formula; symmetry; case; measured; functional; calculated band gap E_g [eV]
LaRhSr2 (11-20) surface; R3m; 10.4 Å film; -; r2SCAN+SOC; 0.0
LiNbOsSn (110) surface; F-43m; 11.1 Å film; -; hybrid DFT (HSE06); 0.0
arsenopyrite-type AsFeTe; -; -; -; hybrid DFT (HSE06); 1.7
As2La2PdPt; P-6m2; -; -; GAM; 0.0
Zn2In3; -; (100) film, about 11 Å thick; -; EV93; 0.0
Cl2GeY2; P-3m1; two-dimensional structure, 2 layers; -; HSE06+D3; 0.5
wurtzite BP (10-10) surface; P63mc; 11.0 Å film; bulk BP (adamantine, F-43m): band gap = 2.0 eV (300 K); r2SCAN+D4; 0.7
Al2NbPt3; P4/mmm; -; -; OFR2; 0.0